Q: What does rev-vdW-DF2 give for the reaction TaI₅* + Si* -> TaI₄* + SiI* on silicon-terminated TaSi₂(10-12) precovered with 11.8 Si/nm² (cell cross-section 1.53 nm^2) (remark: the barrier may be too high, as the path starts above the reactants' lowest state; the surface itself rearranges)?
A: The dTS(Ta-I), breaking bond is 3.15 Å, the d(I–Si) at the transition state for the incipient bond is 2.83 Å, the magnitude of the imaginary vibrational wavenumber at the saddle point, slab kept rigid is 18 cm^-1, the net adsorbate charge at the transition state from Bader analysis is -0.10 e and the zero-point energy correction to the forward activation energy is -0.01 eV.